DFT results

| compound | space group | system | theory | result |
|---|---|---|---|---|
| GeSi5N8 | R-3m | - | r²SCAN | min. optical phonon freq. at Γ (imag. as negative) 228.7 1/cm; mean electronic dielectric constant ε∞ 5.125; directionally averaged long-wavelength refractive index 2.264; Δn (ne − no) 0.022 |
| Pt2Pd3Ge2Sn3 | P3m1 | - | r²SCAN | formation energy -0.18 eV/atom |
| IrSrBaO4 | I4mm | -4.5% uniaxial strain along [100], other dimensions held | GGA-PBE | mean nearest-neighbor separation 2.160 Å; shortest center-to-vertex distance in the Ba coordination polyhedron 2.554 Å; distance from Ba to its farthest first-shell neighbor 2.942 Å |
| FeCa2TeO6 | Fm-3m | - | GGA-PBEsol | formation energy -1.91 eV/atom |